{"compound": "organosilicate glass (SiCOH) with 25% of its bridges as Si-CH2-Si (Si32C16O48H32 model)", "system": "reaction Si-O + HCl → Si-Cl + H-O of one molecule with one Si-O bond, scission of a representative 1.63 Å bond, with 3 O and 1 C around the attacked silicon and 2 Si subtending 140° at the leaving oxygen", "method": "PBE0-D3(BJ) on r2SCAN+rVV10 geometries", "remark": "not checked against measurements; the glass is a bond-switching model", "energy of the molecule beside the bond before it reacts (relative to the free gas and the empty glass) [eV]": -0.34}
{"compound": "bare Ru(0001) vs. a-HfO2 (6.7 OH/nm²)", "system": "initial uptake of dichlorobis(cyclopentadienyl)hafnium with no inhibitor, precursor pressure of 10 Pa", "method": "transition-state theory on rev-vdW-DF2//r2SCAN+rVV10 (no better than guessing on published processes)", "remark": "this method missed its lab check on sticking probabilities; first steps on ideal surfaces, not a film's selectivity; one patch of a glass that a learned potential made; this approach missed its lab check on selectivity; uptake on Ru(0001) may be too high", "log10 of the uptake rate on Ru(0001) over that on HfO2 (150 °C)": 0.8, "log10 of the uptake rate on Ru(0001) over that on HfO2 (250 °C)": 1.3, "log10 of the uptake rate on Ru(0001) over that on HfO2 (350 °C)": 1.7}
{"compound": "OH⁻ formation from MoF2(OH) by gas-phase DEA with loss of neutral MoF2", "method": "ωB97M-V//ωB97X-D3(BJ)", "remark": "not checked against measurements", "thermochemical threshold energy at 0 K [eV]": 2.72}
{"compound": "Si(100)-(2×1):H with one H per dimer atom", "system": "reaction [C4H9O3P]H* + MoCl5 → [C4H9O3P]MoCl4* + HCl at a full inhibitor layer of butylphosphonic acid (bound by BuPO3H2 + H* → PC4H10O3* + H2; 5.1 per nm²), less one molecule per cell,, 1.18 nm² surface unit cell", "method": "HSE06-D3(BJ)//r2SCAN+rVV10", "remark": "not checked against measurements", "reaction energy (from the separated reactants to the separated products) [eV]": 0.31}
{"compound": "Mg-doped wurtzite ZnO with Mg on 50% of cation sites", "system": "(0001) film, in-plane biaxial strain -1%, a single quasi-random Zn24Mg24O48 configuration", "method": "r2SCAN+rVV10", "remark": "not checked against measurements", "longitudinal sound speed along c at open circuit [km/s]": 7.34}
{"compound": "threefold-coordinated Si atom with one dangling bond and three Si neighbours, near the interface between HfSiO4 and Si(001)", "system": "0.5 Å into the Si from interface 2, the lower (001) face of Si against HfSiO4, total charge 0, reaction: Si-H → bare Si + H in a nearby bond", "method": "r2SCAN", "remark": "one path at one site in one model; the same calculation in HSE06 missed its lab check", "forward barrier [eV]": 2.41, "reverse barrier [eV]": 0.58, "reaction energy (final less initial state) [eV]": 1.83}
{"compound": "amorphous InGaZnO4 (cooled at 270 K/ps)", "system": "O atom (bonded to 1 In, 1 Ga and 1 Zn; 3.12 Å from the defect) at an O vacancy (charge +2; the missing O was bonded to 1 In, 1 Ga and 1 Zn; nearest metals In at 2.6 Å, Zn at 2.7 Å, Zn at 2.8 Å, Ga at 2.9 Å and In at 3.1 Å)", "method": "r2SCAN", "remark": "such values missed their lab check; a learned potential made the glass; includes a lasting rearrangement of the glass", "quadrupole coupling C_Q of ¹⁷O [MHz]": 5.04, "field-gradient asymmetry η": 0.14}
{"compound": "[Sc(C3H2O4)(H2O)4]⁺ cation in water", "system": "octahedral, singlet, ligand bound by 2 carboxyl O; ligand, in any protonation state: malonate", "method": "ωB97M-V/SMD//B3LYP-D4 with 12 explicit outer waters", "total intrinsic atomic orbital charge on the outer waters [e]": 0.52}
{"compound": "cubic Ru", "space_group": "Fm-3m", "system": "Rh substituting for Ru at the (111) coherent twin boundary", "method": "r2SCAN", "remark": "not checked against measurements", "segregation energy (on the site nearest the fault plane, negative if bound) [eV]": 0.155, "segregation energy (on the lowest site near the fault, negative if bound) [eV]": -0.026}
{"compound": "Si-site B at the commensurate MoSi2(110)/TaN(0001) heterointerface, with tetragonal MoSi2 and Ta-terminated TaN of WC type", "system": "solute coverage 1 atom per 0.71 nm², 4:9 coincidence cell, 0.1° rotation, TaN strained 2.8% and 2.5%", "method": "r2SCAN", "remark": "this method missed its lab check; an idealized interface, with no sites tried inside the TaN; the host has moments that may be an artifact; the conductor would break within itself first", "Rice-Wang change in the work of separation per solute atom (negative if embrittling) (solute on the TaN fracture surface) [eV]": 0.13, "change in the work of separation per area (solute on the TaN fracture surface) [J/m²]": 0.03}
{"compound": "the reaction CH3CH* → CH3* + CH* on Al-terminated RuAl(100)", "method": "r2SCAN+rVV10//rev-vdW-DF2", "remark": "not checked against measurements", "reaction energy (each species adsorbed separately) [eV]": 0.08}
{"compound": "ZnF2 (110)", "system": "reaction ZnI* + F* + SiI4(g) → ZnI2* + SiFI3(g) at a top Zn atom (originally bonded to 5 F), surface unit cell of 1.65 nm²", "method": "RPBE//r2SCAN+rVV10", "remark": "not checked against measurements; a state may be metastable", "reaction energy of the ligand's uptake [eV]": -0.17}
{"compound": "HfO2:In,Nb (6.25 and 6.25 cat%, respectively) in the monoclinic P21/c phase", "system": "fully relaxed Hf28In2Nb2O64 supercell, one special quasi-random structure", "method": "HSE06", "remark": "not checked against measurements", "mean optical permittivity": 4.35}
{"compound": "amorphous SiO2 surface with an OH density of 4.1 nm⁻²", "system": "reaction OH* + APTES → C9H22NO3Si* + H2O (APTES = (3-aminopropyl)triethoxysilane), 1.45 nm² periodic slab, gas held at 10 Pa", "method": "transition-state theory on HSE06-D3(BJ)//r2SCAN+rVV10", "remark": "r2SCAN+rVV10 missed its lab check on sticking probabilities; a lower path may exist; one patch of a glass that a learned potential made; the slab has a lower form; with estimated vibrations", "log10 of the net rate per site in s⁻¹, ignoring competing reactions (150 °C)": -8.0, "log10 of the net rate per site in s⁻¹, ignoring competing reactions (250 °C)": -5.0, "log10 of the net rate per site in s⁻¹, ignoring competing reactions (350 °C)": -4.9, "log10 of the net rate per site in s⁻¹, ignoring competing reactions (450 °C)": -4.8}
{"compound": "interstitial H impurity in the subsurface of Ir(211) (stepped)", "system": "7 H adatoms per cell (9.6 nm⁻²), the most weakly bound one moved to its preferred subsurface site no deeper than 2.15 Å while the rest remain adsorbed", "method": "rev-vdW-DF2", "remark": "this method missed its lab check on pure metals", "energy relative to H on the surface [eV]": 1.36}
{"compound": "aqueous oxidation of the Si-H bond of Si(OH)-H on an edge of a ten-atom cage cut from silicon and capped with H, as on a (100) face (a cluster model of silicon) by H2O2", "system": "reactants plus 3 explicit H2O, etchant conc. 1 M, multistep oxidative route", "method": "LC-ωPBE-D3(BJ)/SMD//B3LYP-D4", "remark": "this method missed its lab check; in ωB97M-V/SMD it lies below a neighboring minimum, so is no barrier from that side", "Gibbs energy of the first transition state relative to the separated reactants (Si-O forms and H transfer, 25 °C) [kJ/mol]": 72.2}
{"compound": "monoclinic HfO2", "system": "Co replacing Hf, charge 0, spin 5/2, about C1 symmetry, nucleus: Hf with 7 O at 2.04 to 2.24 Å, 3.78 Å from the atom with the most spin", "method": "r2SCAN on HSE06 geometries", "remark": "hardly checked against measurements for such a metal; a lower, rearranged state exists; the isotropic part lacks core polarization", "isotropic ¹⁷⁷Hf hyperfine coupling a [MHz]": 5.08, "axial ¹⁷⁷Hf hyperfine coupling b (A∥ = a + 2b) [MHz]": 0.55}
{"compound": "polar orthorhombic (Pca21) Hf0.5Zr0.5O2 with La on 3.12% of the cation sites, Ga on 3.12% of the cation sites and compensating vacancies on 1.56% of the O sites", "system": "stress-free, one quasi-random Hf15Zr15LaGaO63 cell", "method": "PBEsol", "remark": "not checked against measurements", "lattice constant a [Å]": 5.245, "lattice constant b [Å]": 5.028, "lattice constant c [Å]": 5.079}
{"compound": "a single Cu adatom on bare RuO2(110)", "method": "rev-vdW-DF2", "remark": "the same calculation in r2SCAN+rVV10 missed its lab check on metal adatoms", "adsorption energy from the free atom (negative if bound) [eV]": -2.326}
{"compound": "pair of neutral Na and Nb atoms in vacuum", "system": "lowest-lying state found, measured from the free-atom dissociation limit", "method": "scalar-relativistic r2SCAN", "remark": "not checked against measurements", "interaction energy (1.1 Å apart) [eV]": 57.58, "interaction energy (1.2 Å apart) [eV]": 38.49, "interaction energy (1.3 Å apart) [eV]": 25.63, "interaction energy (1.4 Å apart) [eV]": 17.10, "interaction energy (1.5 Å apart) [eV]": 11.51, "interaction energy (1.6 Å apart) [eV]": 7.863}
{"compound": "amorphous InGaZnO_x (In/Ga/Zn molar ratio 2/1/1)", "system": "Zn atom (bonded to 5 O; 3.49 Å from the defect) at an O vacancy (charge 0; the missing O was bonded to 3 In and 1 Zn; nearest metals Zn at 1.7 Å, In at 1.8 Å, In at 2.2 Å, In at 2.6 Å and Zn at 3.5 Å)", "method": "r2SCAN", "remark": "not checked against measurements; a learned potential made the glass; with the core hole its sign may differ", "initial-state Zn 1s binding-energy shift (relative to its element's mean in the defect-free film) [eV]": -0.21, "initial-state Zn 1s binding-energy shift (relative to the same atom without the defect) [eV]": 0.00}
{"compound": "interstitial H in amorphous In-Ga-Zn-O with an In:Ga:Zn atomic ratio of 10:1:1", "method": "HSE06", "remark": "a learned potential made the glass; not checked against measurements; the RPA puts such levels lower in energy", "standard deviation over samples of the transition level (+1/-1, between each charge's most stable site, counting only the hydride at -1) [eV]": 0.11}
{"compound": "Si0.5Ge0.5(100)-(2×1):Cl (1 Cl per dimer atom)", "system": "reaction SiH3Me → SiH2Me* + H* (SiH3Me = methylsilane), 1.22 nm² surface unit cell", "method": "ωB97M-V//r2SCAN+rVV10", "remark": "r2SCAN+rVV10 missed its lab check on barriers; one random arrangement of the alloy", "activation barrier (from the adsorbed state) [eV]": 1.97, "transition-state energy (relative to the separated reactants) [eV]": 1.75}
{"compound": "dissociation of adsorbed SiClCH2CHCH2 into adsorbed SiCH2CHCH2 and Cl on the Co/Si-terminated CoSi(100) surface", "method": "r2SCAN+rVV10//rev-vdW-DF2", "remark": "the same calculation in rev-vdW-DF2 missed its lab check; close to its periodic image, so may depend on the cell's size; the slab's lower magnetic state isn't used", "activation barrier from the adsorbed reactant [eV]": 0.42}
{"compound": "hydroxylated β-Ga2O3(010), with 5.8 terminal OH and 5.8 bridging OH per nm²", "system": "band of the bend of OH bonded to Ga (mixed with the bend of OH bonded to two Ga; the 3rd highest in wavenumber of 4 such; one mode per cell), 1.4 nm² cell", "method": "PBEsol", "remark": "not checked against measurements; rough, from few k-points", "infrared intensity (per cell, summed over both in-plane directions) [km/mol]": 340}
{"compound": "amorphous In-Ga-Zn oxide (In:Ga:Zn = 5:1:6)", "system": "In atom (bonded to 6 O at 2.12 to 2.29 Å), defect-free, quenched sample 4", "method": "r2SCAN with semicore states", "remark": "such values missed their lab check, which had only other elements; a learned potential made the glass; the sign means little, as η is near 1", "quadrupole coupling C_Q of ¹¹⁵In [MHz]": 107}
{"compound": "a-Si3N4 with 4.3 NH2/nm² and 4.3 NH/nm²", "system": "(cyclopentadienyl)tris(dimethylamido)hafnium adsorbed on a full inhibitor layer of acetic acid (bound by AcOH + NH2* → C2H3O2* + NH3; 4.3 per nm²), 1.16 nm² periodic slab, gas held at 10 Pa", "method": "transition-state theory on r2SCAN+rVV10", "remark": "not checked against measurements; one patch of a glass that a learned potential made; the slab has a lower form; with estimated vibrations", "log10 of the equilibrium fractional coverage by the intact molecule, ignoring reactions (250 °C)": -7.7}
{"compound": "N/NiSi(111) adlayer system with atomic N on the mixed Ni/Si termination", "system": "1.16 nm² surface supercell", "method": "rev-vdW-DF2", "remark": "the surface itself rearranges", "work function (5.2 per nm²) [eV]": 5.05, "mean Bader charge per adsorbate (5.2 per nm²) [e]": -2.10, "work function (10.4 per nm²) [eV]": 5.10, "mean Bader charge per adsorbate (10.4 per nm²) [e]": -2.05, "work function (15.5 per nm²) [eV]": 5.24, "mean Bader charge per adsorbate (15.5 per nm²) [e]": -2.00}
{"compound": "TiSi", "space_group": "Pnma", "system": "Ti-Si divacancy", "method": "RPBE + transition-state theory with r2SCAN vibrations", "remark": "the same calculation in r2SCAN missed its lab check on diffusion in compounds", "log10 of the defect's own diffusion coefficient in cm²/s at 300 °C (along c)": -17.5}
{"compound": "the gas-phase ligand exchange Ti(N(CH3)2)4 + AlH3 → TiH(N(CH3)2)3 + AlH2(N(CH3)2)", "method": "ωB97X-D3(BJ)", "reaction entropy at 298 K and 1 bar [J/(mol K)]": 11.9, "zero-point contribution to the reaction enthalpy [kJ/mol]": 7.7}
{"compound": "pair of neutral S and Ca atoms in vacuum", "system": "lowest-energy spin-unrestricted solution found", "method": "scalar-relativistic CCSD(T)", "remark": "less sure, as one determinant describes the pair poorly; unlike r2SCAN's", "net number of unpaired spins (1.3 Å apart)": 0.00}
{"compound": "gas-phase reaction GeMe3(OMe) → GeHMe3 + HCHO", "method": "PBE0-D3(BJ)", "remark": "not checked against measurements", "activation enthalpy at 298 K (one step) [kJ/mol]": 256.9, "activation entropy at 298 K and 1 bar (one step) [J/(mol K)]": -9}